formula, space group, system, functional, remark, result
Ir₄BaGe₆, No. 121, -, r²SCAN+SOC, -, DOS within ~0.4 eV of E_F 0.229 states/eV per atom
ZrNiCuZn, F-43m, -, r²SCAN+rVV10, -, DOS within ~0.4 eV of E_F 0.649 states/eV per atom
Mo₄W₂TaTi, No. 166, "Nb atom occupying a Ti lattice site, 25% Nb doping", vdW-DF3-opt1, -, DOS within ~0.4 eV of E_F 0.602 states/eV per atom
T′-La2CuO4, I4/mmm, "Ge substituting for O (6-fold site), 1 in 20", DFT-PBEsol, -, DOS within ~0.4 eV of E_F 0.149 states/eV per atom
Fe₃Mg₂P, No. 166, "Zn atom occupying a Fe lattice site, site fraction 1/12", AM05, not the ground state, DOS within ~0.4 eV of E_F 0.792 states/eV per atom; spin polarization near E_F -38.56 %; total magnetic moment per cell 18.49 μB; highest spin magnetic moment among all atomic sites 1.878 μB
Ti3Pt4Si4, C2/m, "neutral Ti vacancy (14-fold site), 33-atom cell", vdW-DF3-opt2, -, DOS within ~0.4 eV of E_F 0.488 states/eV per atom
PtTi₃O, No. 140, -, optB86b-vdW, -, DOS within ~0.4 eV of E_F 0.982 states/eV per atom
Hf2MnIr, P4/mmm, "Ni substituting for Ir, 1 in 8", DFT-PBEsol, -, DOS within ~0.4 eV of E_F 0.509 states/eV per atom
TiZrTe₄, No. 10, "Mg atom occupying a Ti lattice site, site fraction 1/4", rev-vdW-DF2, -, DOS within ~0.4 eV of E_F 0.364 states/eV per atom
W₇Ti₂, No. 164, "vanadium atom occupying a W lattice site (next to 4 Ti and 10 W), site fraction 1/28", rev-vdW-DF2, -, DOS within ~0.4 eV of E_F 0.752 states/eV per atom
Sn2GeSi2, C2/m, "Sb substituting for Ge, 1 in 6", HISS, doubtful, DOS within ~0.4 eV of E_F 0.247 states/eV per atom
AuPt₃Sr₂Ge₄, No. 115, -, DFT-HSE06, -, DOS within ~0.4 eV of E_F 0.344 states/eV per atom
InFe₂Ba₃O₉, No. 164, "Zn atom occupying a Fe lattice site, site fraction 1/4", HISS, -, DOS within ~0.4 eV of E_F 0.066 states/eV per atom; spin polarization near E_F 33.66 %; total magnetic moment per cell 11.06 μB; highest spin magnetic moment among all atomic sites 3.496 μB
Zr2Co3Si5, C2/c, -, DFT-r2SCAN, -, DOS within ~0.4 eV of E_F 0.293 states/eV per atom; spin polarization near E_F 1.13 %; highest spin magnetic moment among all atomic sites 0.474 μB
Zr₂Ti₄C₅, No. 12, "Na atom occupying a Zr lattice site, site fraction 1/6", optB88-vdW, -, DOS within ~0.4 eV of E_F 0.387 states/eV per atom
Ga₄NP₂As, No. 156, "neutral As vacancy, supercell size: 32 atoms", DFT-HSE06, -, DOS within ~0.4 eV of E_F 0.085 states/eV per atom
Ga₃RhY₂, No. 194, -, DFT-PBEsol, -, DOS within ~0.4 eV of E_F 0.637 states/eV per atom; Voigt–Reuss–Hill shear modulus 61.13 GPa; polycrystalline Young's modulus (Hill) 153.5 GPa; C11 164.3 GPa; C12 64.29 GPa; C13 68.72 GPa
Rh₂PtCdO₆, No. 65, "neutral Rh vacancy, supercell size: 30 atoms", optB88-vdW, -, DOS within ~0.4 eV of E_F 0.699 states/eV per atom
Sr2Pt4Zn3Al, P-4m2, "Cu substituting for Pt (site 2 of 3), 12.5% Cu", DFT-PBEsol, -, DOS within ~0.4 eV of E_F 0.387 states/eV per atom
Pb₃Zr₅Sb, No. 193, "neutral Zr vacancy (7-fold site), supercell size: 36 atoms", HISS, -, DOS within ~0.4 eV of E_F 0.437 states/eV per atom
YAu2Ga2, I4/mmm, "Zn substituting for Ga, 1 in 10", r²SCAN+D3(BJ)+SOC, -, DOS within ~0.4 eV of E_F 0.440 states/eV per atom
NiTi₃S₆, No. 148, -, DFT-r2SCAN, -, DOS within ~0.4 eV of E_F 0.437 states/eV per atom
RuPt2Ni2Al5, P4mm, "neutral Pt vacancy (next to 8 Al, 1 Ni, 4 Pt and 1 Ru), 40-atom cell", r²SCAN+rVV10, -, DOS within ~0.4 eV of E_F 0.394 states/eV per atom
BiPd₂Te₃, No. 164, "P atom occupying a Te lattice site, site fraction 1/18", r²SCAN+SOC, -, DOS within ~0.4 eV of E_F 0.438 states/eV per atom